Calculated properties

OH/H-terminated Si₀.₅Ge₀.₅(100) (OH on Si and H on Ge of each dimer, alternating sides along the row), Cl atom (in Cl3Hf; bonded to Hf; accepting an H bond from O; one of 3 alike) of the adsorbed product of the step O-H* + HfCl4 → O-HfCl3* + HCl, coverage 0.82 per nm² by r2SCAN ΔSCF on r2SCAN+rVV10 geometries (remark: its lab check passed, but had no case like this; one random arrangement of the alloy; the product may have lower forms) -> Cl 2p3/2 core-electron binding energy (CEBE) from the adsorbate-free substrate's vacuum level on a scale anchored to one measured line 204.45 eV
clean Si(100)-p(2×2) with buckled dimers, Cl atom (bonded to Si of the surface) of reacted SiMeCl3 (split into CH3Cl2Si (on Si) and Cl (on Si)), coverage 0.85 per nm² by PBEsol ΔSCF on r2SCAN+rVV10 geometries (remark: its lab check passed, but had no case like this; other products may be lower) -> Cl 2p3/2 core-electron binding energy (CEBE) from the adsorbate-free substrate's vacuum level on a scale anchored to one measured line 204.02 eV